Calculated properties

a-SiO₂ with OH coverage of 4.1 nm⁻², C atom (in C4H12NSi; bonded to 3 H and C; one of 2 alike) of the adsorbed product of the step O-H* + SiH2(NEt2)2 → O-SiH2(NEt2)* + HNEt2, coverage 0.69 per nm² | r2SCAN on r2SCAN+rVV10 geometries (remark: one small patch, and a learned potential made the glass; the surface is metastable, as it has a lower form; the product may have lower forms) | Bader charge of C (ground state): -0.02 e | Bader charge of C (with the core hole, counting its charge): -1.10 e | adsorbate's gain of Bader electrons with the core hole (which overstates the charge transfer): 0.06 | range of the initial-state C 1s shifts over the like atoms (highest less lowest): 0.14 eV
low-density a-InGaZnO₄ (ρ = 5.53 g/cm³), O atom (bonded to 3 In and 1 Zn; 3.66 Å from the defect) at interstitial H (charge -1; as a hydroxyl; nearest metals Ga at 2.4 Å, In at 2.6 Å, In at 2.8 Å, Ga at 2.8 Å and In at 2.8 Å) | HSE06 on r2SCAN geometries (remark: such values missed their lab check; a learned potential made the glass; the structure isn't a minimum in HSE06; metals trap two of the electrons, and in HSE06 such forms are almost never as stable as charge +1; includes a lasting rearrangement of the glass) | quadrupole coupling C_Q of ¹⁷O: 0.65 MHz
amorphous phase of In-Ga-Zn-O with 1:3:2 cation stoichiometry, O atom (bonded to 2 Ga and 1 Zn; 2.62 Å from the defect) at an O vacancy holding one H (charge -1; as H on metal; the missing O was bonded to 2 Ga and 1 Zn; nearest metals Zn at 1.2 Å, Ga at 1.8 Å, Ga at 2.2 Å, Zn at 3.1 Å and Zn at 3.6 Å) | r²SCAN (remark: not checked against measurements; a learned potential made the glass; metals trap two of the electrons, and in HSE06 such forms are almost never as stable as charge +1; includes a lasting rearrangement of the glass; without the cell's charged background, about 0.2 eV higher per unit of positive charge; with the core hole its sign may differ) | initial-state O 1s binding-energy shift (relative to its element's mean in the defect-free film): -0.06 eV | initial-state O 1s binding-energy shift (relative to the same atom without the defect): 0.17 eV
elementary step cyclo[C(CH₂CH₂)CHCHCHCH]* → cyclo[C(CHCH₂)CHCHCHCH]* + H* on the Ru(101̄1) surface | RPBE//rev-vdW-DF2 (remark: not checked against measurements) | reaction energy (each species adsorbed separately): -0.65 eV
monoclinic HfO₂, fluorine incorporated on the oxygen sublattice next to tin incorporated on the hafnium sublattice, in its lowest form at each charge | DD-r2SCAN (remark: not checked against measurements) | relaxation volume (charge +1, Fermi level at the valence band top): -1.2 Å³ | relaxation volume (charge +1, Fermi level at the conduction band bottom): 0.0 Å³ | slope of the formation energy with tensile biaxial strain in the (001) plane (charge +1, Fermi level at the valence band top): 47 meV/% | slope of the formation energy with tensile strain under uniaxial stress along [100] (charge +1, Fermi level at the valence band top): 46 meV/%
In2O3 (Ia-3) with Sn on 1.56% of the In sites (4.8×10²⁰ cm⁻³), periodic array of neutral dopants, site beside 6 O, at the undoped r2SCAN lattice, site symmetry -3, no spin-orbit coupling | TASK on r2SCAN geometries (remark: the same calculation in HSE06 missed its lab check; another form is close in energy, and other methods may prefer it) | rise of the absorption edge (undoped host with as many electrons in rigid bands): 0.768 eV | optical effective mass (undoped host with as many electrons in rigid bands): 0.345 m_e | unscreened plasma energy (undoped host with as many electrons in rigid bands): 1.38 eV
Ge(111) surface covered with adsorbed bromine, reaction H2(g) + Br* → H* + HBr(g) (exchange with a surface group; the two bonds swap partners) at a surface Ge atom, 1.25 nm² cell | transition-state theory on HSE06-D3(BJ)//r2SCAN+rVV10 (remark: not checked against measurements; a higher saddle may lie on the way) | log10 of the rate of crossing the barrier in s⁻¹ (from the gas at 1 Torr, per free site, 300 °C): -14.7 | log10 of the rate of crossing the barrier in s⁻¹ (from the gas at 1 Torr, per free site, 400 °C): -11.9 | log10 of the rate of crossing the barrier in s⁻¹ (from the gas at 1 Torr, per free site, 500 °C): -9.8
pristine Mo(110), C atom (bonded to 2 H and 2 C; 4.2 Å above the adsorbate-free surface's top heavy atom) of intact adsorbed HexSH, coverage 0.89 per nm² | r2SCAN on r2SCAN+rVV10 geometries (remark: at best metastable, as a reacted form is lower; the hole is probably overscreened in this small cell; a charge-transfer final state, so the main line may lie higher) | Bader charge of C (with the core hole, counting its charge): -1.09 e | adsorbate's gain of Bader electrons with the core hole (which overstates the charge transfer): 0.52
reaction Rh(MeCp)* + H* → Rh* + MeCpH* on Rh(211), MeCpH: 1-methylcyclopentadiene | rev-vdW-DF2 (remark: this method puts whole depositions too far uphill) | reaction energy (each species adsorbed separately): 0.38 eV
hydroxylated α-Al₂O₃ (0001) facet with bridge-bonded OH at a surface concentration of 15.3/nm², O atom (in C8H11O2Si; bonded to C and Si; accepting an H bond from O; one of 2 alike) of the adsorbed product of the step O-H* + SiPh(OMe)3 → O-SiPh(OMe)2* + MeOH, coverage 0.73 per nm² | r2SCAN+rVV10 (remark: the product may have lower forms) | bond length O-C: 1.42 Å | bond length O-Si: 1.65 Å | hydrogen-bond length from H to its acceptor (accepted from O): 1.77 Å | height above the adsorbate-free surface's top heavy atom: 2.4 Å
PtSi(010) surface (MnP prototype) with one oxygen adatom per simulation cell, 134 Å² surface cell | LAK + Boltzmann transport (remark: the same calculation in r2SCAN missed its lab check on pure metals) | diffuseness 1 - p of electron scattering (share of drift momentum lost, 0 if specular): 0.713 | added resistivity times thickness per surface of a thick film (averaged over current directions): 20.42 μΩ cm nm | added resistivity times thickness per surface of a thick film (current along [100]): 20.28 μΩ cm nm | added resistivity times thickness per surface of a thick film (current along [001]): 20.57 μΩ cm nm | diffuse-scattering cross-section per defect: 52.6 Å² | rise in resistivity times thickness over the clean surface's, scaled to one defect per nm²: 15.08 μΩ cm nm
gaseous CH3NNH, 10 Pa in 100 Pa of N2 | unimolecular rate theory on CCSD(T)//PBE0-D3(BJ) (remark: the same calculation in ωB97M-V missed its lab check on main-group rates) | log10 of an upper bound on the total one-step unimolecular decomposition rate in s⁻¹ (100 °C): -15.4 | log10 of an upper bound on the total one-step unimolecular decomposition rate in s⁻¹ (200 °C): -9.3 | log10 of an upper bound on the total one-step unimolecular decomposition rate in s⁻¹ (300 °C): -5.5 | log10 of an upper bound on the total one-step unimolecular decomposition rate in s⁻¹ (400 °C): -2.8 | temperature at which an upper bound on the total one-step unimolecular decomposition rate reaches 0.01 s⁻¹: 440 °C
gaseous RuOF4 | ωB97X-D3(BJ) | dipole moment: 2.36 D
amorphous phase of In-Ga-Zn-O with 1:1:4 cation stoichiometry, O atom (bonded to 1 In, 1 Ga and 1 Zn; to 2 Ga and 1 Zn without the defect; 2.05 Å from the defect) at an O vacancy holding one H (charge +1; as H on metal; the missing O was bonded to 1 In, 1 Ga and 1 Zn; nearest metals In at 1.8 Å, Zn at 2.5 Å, Ga at 2.6 Å, In at 3.2 Å and Zn at 3.4 Å) | r²SCAN (remark: such values missed their lab check; a learned potential made the glass) | quadrupole coupling C_Q of ¹⁷O: -3.36 MHz | field-gradient asymmetry η: 0.84
interstitial O in amorphous In-Ga-Zn oxide (In:Ga:Zn = 1:4:1), at a site where it rests at charge 0 as a peroxide ion, with O bonded to Ga at 1.84 Å, Zn at 2.04 Å, and O bonded to In at 2.22 Å, Ga at 2.28 Å, Fermi level at the conduction band minimum, against ½O2 | HISS (remark: a learned potential made the glass; not checked against measurements, and a related check on crystals missed; one site in one model; includes a lasting rearrangement of the glass) | formation energy (charge 0): 1.12 eV | formation energy (charge -2): -2.84 eV
As substituting for Si at the Σ5 (001) twist grain boundary in diamond-cubic Si, substituting for Si 0.6 Å from the boundary plane, charge +1, one solute atom per 1.48 nm² | r²SCAN (remark: not checked against measurements; no finite-size charge correction) | segregation energy from a substitutional site in bulk Si (negative if bound): -0.26 eV
fivefold site on the (100) surface of ScF₃, ligand transfer F* + SiCl2(CH3)2 → Cl* + SiFCl(CH3)2, which hands Cl to a top Sc atom (originally bonded to 5 F), 1.62 nm² cell | transition-state theory on r2SCAN+rVV10 (remark: this method missed its lab check on barriers) | log10 of the rate of crossing the barrier in s⁻¹ (from the gas at 1 Torr, per free site, 150 °C): 2.0 | log10 of the rate of crossing the barrier in s⁻¹ (from the gas at 1 Torr, per free site, 250 °C): 1.4 | log10 of the rate of crossing the barrier in s⁻¹ (from the gas at 1 Torr, per free site, 350 °C): 1.0 | log10 of the rate constant of crossing the barrier in s⁻¹ (from the adsorbed state, 150 °C): 3.5 | log10 of the rate constant of crossing the barrier in s⁻¹ (from the adsorbed state, 250 °C): 5.0 | log10 of the rate constant of crossing the barrier in s⁻¹ (from the adsorbed state, 350 °C): 5.9
amorphous Si3N4 with 4.3 NH2 and 4.3 NH per nm², reaction N-[C4H8O]* + Mo(NtBu)2(NMe2)2 → N-Mo(NtBu)2(NMe2)* + [C4H8O]NMe2* (Mo(NtBu)2(NMe2)2 = bis(tert-butylimido)bis(dimethylamido)molybdenum) at a full inhibitor layer of butanal (bound by butanal → C4H8O*; 0.9 per nm²), 1.16 nm² cell, gas at 10 Pa | transition-state theory on ωB97M-V//r2SCAN+rVV10 (remark: not checked against measurements; crowded by its periodic images; from a constrained structure, not a true saddle; its edge-sharing tetrahedra may be unusually reactive; one patch of a glass that a learned potential made; the final products' energy is unknown; the slab has a lower form; with estimated vibrations) | log10 of the net rate per site in s⁻¹, ignoring competing reactions (150 °C): -54.4 | log10 of the net rate per site in s⁻¹, ignoring competing reactions (250 °C): -44.7 | log10 of the net rate per site in s⁻¹, ignoring competing reactions (350 °C): -38.2
Ge(OH)₂⁻ + H dissociation channel of electron attachment to an isolated GeH(OH)₂ molecule | CCSD(T)//ωB97X-D3(BJ) (remark: not checked against measurements) | thermochemical threshold energy at 0 K: 1.01 eV
O vacancy with 2 added F atoms near the amorphous HfO₂/amorphous InGa₃Zn₂O₈ interface, 0.1 Å into the amorphous HfO2 from interface 2 | r²SCAN (remark: one site in one model; the defect moves or rebonds away from this site; a lower structure may be missing; not checked against measurements) | binding energy (positive if bound) relative to 2 separate atoms of interstitial F 4.0 Å into the amorphous HfO2 (Fermi level at mid-gap of amorphous InGa3Zn2O8): 0.26 eV | binding energy (positive if bound) relative to 2 separate atoms of interstitial F 4.0 Å into the amorphous HfO2 (Fermi level at the CBM of amorphous InGa3Zn2O8): 0.26 eV
gas-phase dissociative ionization e⁻ + TiCpMe → TiCp + CH3⁺ + 2 e⁻ | PBE0-D3(BJ)//ωB97X-D3(BJ) (remark: not checked against measurements; a ground state's spin is unsure) | thermochemical threshold energy at 0 K: 12.90 eV
orthorhombic Ca₂ZrO₄ (#61) | GGA-PBEsol | static permittivity (at 0 K): 21.7
interstitial hydrogen in amorphous indium gallium zinc oxide (In:Ga:Zn = 5:1:6), charge -1, as a hydroxyl whose O is bonded to Zn at 1.96 Å, Zn at 1.97 Å, Zn at 2.43 Å, with the next O 1.63 Å from H | r²SCAN (remark: a learned potential made the glass; this method's wavenumbers just missed their lab check) | harmonic O-H stretch wavenumber: 3022 cm-1 | O-H bond length: 0.999 Å | Bader charge of H: 0.61 e
lone gallium adatom on suspended monolayer 1H-WS₂ with one W and three of its coordinating S atoms missing, cut from the upper surface, where it lands from above | r2SCAN+rVV10 (remark: this method missed its lab check) | height above the sheet's mid-plane: 2.58 Å